crystal	symmetry	case	functional	result
SrPtSb2O6	R3	-	GGA-PBEsol	enthalpy of formation -1.35 eV/atom
CeLu2In3	P4/mmm	-	LDA	net magnetization 0.10 Bohr magnetons per atom
Zr6CrAs2	P-62m	at 20 gigapascals	r²SCAN	lattice parameter a 7.226 Å; cell length c 3.443 Å; ρ 7.990 g/cm^3; mean nearest-neighbor separation 2.647 Å; shortest Cr–X distance (X in the first shell) 2.496 Å; maximum first-shell bond length around chromium 2.496 Å
Pd2In3Bi	Fmm2	-	GGA-PBEsol	bulk modulus B_0 93 GPa